NiCu$_{3}$Al$_{4}$ (#123) by MACE-MPA-0 (machine-learned potential) (remark: doubtful: it relaxed to a cell whose proportions differ from the given one's by over 8%) -> atomic volume 12.9 A^3/atom
Nb$_{3}$Ru$_{6}$InGa$_{2}$ (#71) by r2SCAN+SOC -> atomic volume 15.0 A^3/atom